Simulation summary

| formula | case | theory | remark | O 1s binding energy shift in the initial-state approximation, relative to the O mean in the pristine film [eV] | initial-state chemical shift of the O 1s XPS binding energy from the same atom's defect-free value [eV] |
|---|---|---|---|---|---|
| amorphous InGaZnO₄ generated with a cooling rate of 270 K/ps | O atom (bonded to 1 In and 2 Ga; 3.42 Å from the defect) at an O vacancy (charge 0; the missing O was bonded to 1 In, 1 Ga and 2 Zn; nearest metals Ga at 1.5 Å, Zn at 1.8 Å, In at 2.3 Å, Zn at 2.6 Å and Ga at 3.4 Å) | r2SCAN | not checked against measurements; a learned potential made the glass; the structure isn't a minimum in HSE06; includes a lasting rearrangement of the glass; with the core hole its sign may differ | -0.11 | -0.10 |
| amorphous Ga-Zn oxide (Ga:Zn = 5:1) | O atom (bonded to 3 Ga; 2.78 Å from the defect) at interstitial H (charge -1; as H on metal; nearest metals Ga at 1.7 Å, Ga at 2.0 Å, Ga at 2.5 Å, Zn at 2.9 Å and Ga at 3.1 Å) | r2SCAN | not checked against measurements; a learned potential made the glass; usually not the lowest form at this charge; without the cell's charged background, about 0.2 eV higher per unit of positive charge; with the core hole its sign may differ | 0.27 | -0.39 |
| amorphous In-Ga-Zn oxide (In:Ga:Zn = 2:1:1) | O atom (bonded to 2 In and 1 Ga; 3.59 Å from the defect) at an O vacancy (charge 0; the missing O was bonded to 4 In; nearest metals In at 1.9 Å, In at 2.2 Å, In at 2.6 Å, In at 2.7 Å and Zn at 3.2 Å) | r2SCAN | not checked against measurements; a learned potential made the glass; with the core hole its sign may differ | -0.04 | 0.15 |
| non-crystalline In-Ga oxide of metal composition In:Ga = 1:1 | O atom (bonded to 2 In and 1 Ga; 3.00 Å from the defect) at interstitial H (charge -1; as a hydroxyl; nearest metals Ga at 2.5 Å, Ga at 2.5 Å, Ga at 2.5 Å, In at 2.5 Å and Ga at 3.1 Å) | r2SCAN | not checked against measurements; a learned potential made the glass; metals trap two of the electrons, and in HSE06 such forms are almost never as stable as charge +1; includes a lasting rearrangement of the glass; without the cell's charged background, about 0.2 eV higher per unit of positive charge; with the core hole its sign may differ | -0.49 | -0.05 |